Task: estimate the DFT-PBE result for the (010) surface of CuGaAsCl (space group Cc) (7.9 Å film).
Answer: average nearest-neighbor distance ⟨d<sub>NN</sub>⟩ 2.311 Å, z<sub>max</sub> − z<sub>min</sub> of the slab's atomic positions 6.798 Å and closest atom–atom distance 2.213 Å

Task: estimate the DFT-PBE result for the (11-20) surface of alpha-Ti (space group P63/mmc) (5.9 Å film).
Answer: average nearest-neighbor distance ⟨d<sub>NN</sub>⟩ 2.733 Å, z<sub>max</sub> − z<sub>min</sub> of the slab's atomic positions 4.157 Å and closest atom–atom distance 2.733 Å

Task: estimate the DFT-PBE result for the (101) surface of φ-AgIn2 (space group I4/mcm) (8.9 Å film).
Answer: average nearest-neighbor distance ⟨d<sub>NN</sub>⟩ 2.915 Å, z<sub>max</sub> − z<sub>min</sub> of the slab's atomic positions 7.577 Å and closest atom–atom distance 2.854 Å

Q: What does DFT-r2SCAN give for a (0 1 0)-oriented surface of Cd<sub>4</sub>S<sub>2</sub>SeTe (space group Cm) (thickness t = 4.3 Å)?
A: The average nearest-neighbor distance ⟨d<sub>NN</sub>⟩ is 2.523 Å, the z<sub>max</sub> − z<sub>min</sub> of the slab's atomic positions is 3.604 Å and the closest atom–atom distance is 2.469 Å.

Task: estimate the PBE+D3(BJ) result for an atomically thin sheet of HfSTe (space group P3m1) (3 layers thick).
Answer: average nearest-neighbor distance ⟨d<sub>NN</sub>⟩ 2.652 Å, distance between the outermost atomic planes 15.76 Å and mean layer spacing 6.262 Å

Q: What does DFT-r2SCAN give for a (11-20)-oriented surface of HfSe (space group P-6m2) (thickness t = 5.2 Å)?
A: The average nearest-neighbor distance ⟨d<sub>NN</sub>⟩ is 2.694 Å, the z<sub>max</sub> − z<sub>min</sub> of the slab's atomic positions is 4.055 Å and the closest atom–atom distance is 2.675 Å.

Task: estimate the DFT-PBE result for a (1 0 0)-oriented surface of Ag<sub>2</sub>Sc (space group I4/mmm) (thickness t = 7.1 Å).
Answer: average nearest-neighbor distance ⟨d<sub>NN</sub>⟩ 2.856 Å, z<sub>max</sub> − z<sub>min</sub> of the slab's atomic positions 5.301 Å and closest atom–atom distance 2.831 Å

Task: estimate the DFT-PBE result for a (0001)-oriented surface of C40 TaSi<sub>2</sub> (thickness t = 13.2 Å).
Answer: average nearest-neighbor distance ⟨d<sub>NN</sub>⟩ 2.590 Å, z<sub>max</sub> − z<sub>min</sub> of the slab's atomic positions 11.19 Å and closest atom–atom distance 2.538 Å

Q: What does DFT-PBE give for a (1 1 0)-oriented surface of Zn<sub>2</sub>CuMn (space group P4/mmm) (thickness t = 7.7 Å)?
A: The average nearest-neighbor distance ⟨d<sub>NN</sub>⟩ is 2.585 Å, the z<sub>max</sub> − z<sub>min</sub> of the slab's atomic positions is 5.815 Å and the closest atom–atom distance is 2.550 Å.

Task: estimate the DFT-PBE result for the (110) surface of chalcopyrite ZnSiP2 (space group I-42d) (9.6 Å film).
Answer: average nearest-neighbor distance ⟨d<sub>NN</sub>⟩ 2.264 Å, z<sub>max</sub> − z<sub>min</sub> of the slab's atomic positions 8.486 Å and closest atom–atom distance 2.153 Å

Q: What does DFT-PBEsol give for a (0 0 1)-oriented surface of Cu2Sb-type AlMnGe (thickness t = 17.5 Å)?
A: The average nearest-neighbor distance ⟨d<sub>NN</sub>⟩ is 2.543 Å, the z<sub>max</sub> − z<sub>min</sub> of the slab's atomic positions is 15.34 Å and the closest atom–atom distance is 2.511 Å.

Q: What does DFT-PBE give for a (1 0 1)-oriented surface of NiCoSi<sub>4</sub> (space group P4/mmm) (thickness t = 9.3 Å)?
A: The average nearest-neighbor distance ⟨d<sub>NN</sub>⟩ is 2.315 Å, the z<sub>max</sub> − z<sub>min</sub> of the slab's atomic positions is 7.709 Å and the closest atom–atom distance is 2.289 Å.

Task: estimate the DFT-PBEsol result for a (11-20)-oriented surface of CuCo (space group P-6m2) (thickness t = 4.9 Å).
Answer: average nearest-neighbor distance ⟨d<sub>NN</sub>⟩ 2.348 Å, z<sub>max</sub> − z<sub>min</sub> of the slab's atomic positions 3.652 Å and closest atom–atom distance 2.297 Å

Q: What does DFT-PBEsol give for the (100) surface of YTiGe (space group P4/nmm) (10.0 Å film)?
A: The average nearest-neighbor distance ⟨d<sub>NN</sub>⟩ is 2.750 Å, the z<sub>max</sub> − z<sub>min</sub> of the slab's atomic positions is 8.046 Å and the closest atom–atom distance is 2.599 Å.

Q: What does DFT-PBEsol give for a (11-20)-oriented surface of Al<sub>4</sub>Ag<sub>3</sub> (space group R3m) (thickness t = 7.3 Å)?
A: The average nearest-neighbor distance ⟨d<sub>NN</sub>⟩ is 2.690 Å, the z<sub>max</sub> − z<sub>min</sub> of the slab's atomic positions is 5.758 Å and the closest atom–atom distance is 2.655 Å.

Task: estimate the r2SCAN+D3(BJ) result for an atomically thin sheet of Mo<sub>3</sub>W<sub>2</sub>S<sub>3</sub>Se<sub>7</sub> (space group Cm) (2 layers thick).
Answer: average nearest-neighbor distance ⟨d<sub>NN</sub>⟩ 2.466 Å, distance between the outermost atomic planes 9.886 Å and mean layer spacing 6.463 Å